Simulation summary

| Crystal | System | Method | Remark | Result |
|---|---|---|---|---|
| single H substituting for one O in amorphous In–Zn oxide of composition In:Zn = 1:3 | mean over sites | HSE06 (relaxed in HSE06) + transition-state theory with r2SCAN prefactors | a learned potential made the glass; not checked against measurements; in r2SCAN it would probably ionise first at some sites | common logarithm of the jump frequency in s⁻¹, lowest-barrier step from H on a metal to a hydroxyl group, charge +1, 100 °C -2.2; common logarithm of the jump frequency in s⁻¹, lowest-barrier step from H on a metal to a hydroxyl group, charge +1, 250 °C 2.2; common logarithm of the jump frequency in s⁻¹, lowest-barrier step from H on a metal to a hydroxyl group, charge +1, 400 °C 4.7 |
| amorphous HfO2 with 6.7 OH per nm² | reaction O-H* + Hf(OtBu)4 → O-Hf(OtBu)3* + tBuOH (Hf(OtBu)4 = tetrakis(tert-butoxo)hafnium) at a full inhibitor layer of bis(dimethylamino)dimethylsilane (bound by SiMe2(NMe2)2 + H* → SiC4H12N* + C2H7N; 1.7 per nm²), 1.19 nm² cell, gas at 10 Pa | transition-state theory on r2SCAN+rVV10 | not checked against measurements; a higher saddle may lie on the way; a surface atom is drawn up, over an unknown barrier; an unconfirmed saddle; crowded by its periodic images; one patch of a glass that a learned potential made; with estimated vibrations | log10 of the net rate per site in s⁻¹ at 150 °C, ignoring competing reactions -12.3; log10 of the net rate per site in s⁻¹ at 250 °C, ignoring competing reactions -10.8; log10 of the net rate per site in s⁻¹ at 350 °C, ignoring competing reactions -9.7 |